rev-vdW-DF2//r2SCAN+rVV10 run on Ge(111), with one H on each top Ge atom, etch step (*Ge)GeF3 + HF(g) + HF(g) → *GeH + GeF4(g) + HF(g) (HF breaking the last Ge-Ge back bond, with a second HF as the proton's relay; once the site has reacted with 2 HF), 1.25 nm² cell (remark: not checked against measurements; a better way to the gas may need less; may include the relief of strain in an etched pit; other bonds change too; the product probably lies well above its usual form) finished: desorption energy of both gaseous products = 0.43 eV